Simulation summary

- monoclinic CoGeS (space group P2₁): r2SCAN electron density of states mass 9.2 m_e, effective density of conduction states at 300 K 7e+20 per cm³, distance to the next conduction band 0.00 eV, hole mass 1.1 m_e, hole density of states mass 1.9 m_e, effective density of valence states at 300 K 6.6e+19 per cm³
- orthorhombic Cr-Fe-Rh compound CrFe₂Rh₅ (space group Pbam): r2SCAN mean Bader basin volume (Cr) 10.0 Å³, mean Bader basin volume (Fe) 10.3 Å³, mean Bader basin volume (Rh) 15.4 Å³
- monoclinic Ag-Ga-Al compound Ag₅GaAl₆ (space group C2/m): r2SCAN formation energy 0.01 eV/atom
- tetragonal V-Al compound V₈Al (space group I4/mmm): r2SCAN nearest neighbours (V–V) 2.51 Å, nearest neighbours (V–Al) 2.66 Å